First-principles data

Q: What does r²SCAN+rVV10 give for a surface N atom (bonded to 2 H and Hf, and to O of the adsorbate; 0.6 Å above the adsorbate-free surface's top heavy atom) beside adsorbed atomic O on aminated m-HfO2(001) surface with bridging NH2 and bridging OH coverages of 3.8 and 3.8 nm⁻², respectively (θ = 0.95 nm⁻²) (remark: the surface is metastable, as it has a lower form; at best metastable, as a reacted form is lower; a bond of the surface opens)?
A: The bond length N-H is 1.02 Å, the bond length N-Hf is 2.24 Å and the bond length N-O (to the adsorbate) is 1.43 Å.

Q: What does rev-vdW-DF2 give for CH3OH(ads) → CH3O(ads) + H(ads) on chd-precovered (1.9 nm⁻²) Ru(0001) (1.59 nm² cell, chd: 1,3-cyclohexadiene) (remark: this method missed its lab check on clean surfaces' barriers; the clean surface's cell may differ in width)?
A: The energy of the transition state less that on the clean surface, both relative to the gas is -0.03 eV.

Q: What does RPBE on rescaled r²SCAN geometries give for a free-standing 1.19 nm thick (10-10) film of Re in P63/mmc (10 atomic layers, both faces Re-terminated and cut 0.80 Å above the next layer, 300 K, current along [0001]) (remark: not checked against measurements)?
A: The ballistic conductance per width is 16.0 G₀/nm, the ballistic conductance per cross-sectional area is 1.03 ×10¹⁵ S/m², the ratio to the bulk's ballistic conductance per area is 0.689 and the ratio to the bulk's conductivity (at the same constant relaxation time) is 0.442.

Q: What does dielectric-dependent r²SCAN hybrid on r²SCAN geometries give for Cr on Ga's site at the threading edge (a-type) dislocation in GaN (gallium(III) nitride) in P63mc, no. 186 (Burgers vector 1/3⟨11-20⟩, line along [0001], glide plane (1-100), core structure: 8 ring, one defect per 10.4 Å of line) (remark: the same calculation in r2SCAN missed its lab check in Si; the clean core has a lower form, which was corrected for)?
A: The binding energy to the dislocation (positive if they attract, Fermi level at mid-gap, charge 0 at the core and +1 in the bulk) is 1.02 eV.

Task: estimate the HSE06 at r²SCAN's lattice result for a complex of Ti incorporated on the Si sublattice and Mg incorporated on the Si sublattice in 4H-carborundum (4H polytype, -2 charge state, C1 symmetry).
Answer: mean distance from Mg to 4 C neighbours (for the defect's Mg) 2.085 Å

Q: What does r²SCAN+rVV10 give for the band of the antisymmetric C-H stretch of CH3 bonded to C (6 modes per cell) at the reacting site after the step N-H* + Hf(NEtMe)4 → N-Hf(NEtMe)3* + HNEtMe on Si(100)-(2×1), with one NH2 and one H on each dimer, and every NH2 on the same side of the row (1.2 nm² cell) (remark: the product may have lower forms)?
A: The harmonic wavenumber (intensity-weighted mean) is 3086 cm-1, the anharmonic wavenumber (Morse estimate) is 2957 cm-1 and the harmonic wavenumber with D in place of H is 2285 cm-1.

Q: What does LAK on r²SCAN geometries give for an O atom (bonded to 1 In, 1 Ga and 2 Zn at 1.87 to 2.31 Å) in amorphous In-Ga-Zn oxide (In:Ga:Zn = 1:1:2) (defect-free, quenched sample 8) (remark: such values missed their lab check; a learned potential made the glass)?
A: The quadrupole coupling C_Q of ¹⁷O is 3.31 MHz.

Q: What does DD-RSH-CAM + a hydrogenic model with r²SCAN's band mass give for Br incorporated on the Te sublattice in rhombohedral bismuth(III) telluride (3a site, CN = 6 (Bi), d_avg = 3.27 Å) (remark: spin-orbit coupling matters here, and is left out; this method missed its lab check)?
A: The transition level above valence band (+1/0) is 0.70 eV and the transition level below conduction band (+1/0) is 0.00 eV.

Q: What does RPBE give for Mn_1 on Ti(0001) (without surface reaction) (remark: the same calculation in r2SCAN+rVV10 missed its lab check; the slab's magnetism may be an artefact)?
A: The binding energy against the free atom (positive if bound) is 2.79 eV.

Task: estimate the r²SCAN+rVV10//rev-vdW-DF2 result for the ScI3/Al3Sc(111) adsorption system (Al/Sc-terminated, precovered with 10.3 Sc atoms nm⁻²) (surface cell area 1.16 nm²) (remark: the same calculation in rev-vdW-DF2 missed its lab check on clean surfaces; an adsorbed state may be short-lived; it may split as it lands).
Answer: adsorption energy (negative if bound) -4.36 eV and change in adsorption energy from the clean surface (positive if weaker) -0.64 eV

Q: What does DFT-r2SCAN give for TaSi2 (tantalum disilicide) in P6222, no. 180 (C40 crystal, shear plane (0001), shear direction [-12-10], cell otherwise free to relax)?
A: The strain normal to the plane (at 24.5% shear strain) is 1.9 %.

Q: What does binary-encounter-Bethe (BEB) theory on G0W0 levels//ωB97X-D3(BJ) give for gaseous Hf(MeCp)Me(OMe) (name: methoxo(methyl)(methylcyclopentadienyl)hafnium) (remark: not checked against measurements)?
A: The peak total electron-impact ionization cross section is 29.1 Å² and the electron energy at the peak of the ionization cross section is 70 eV.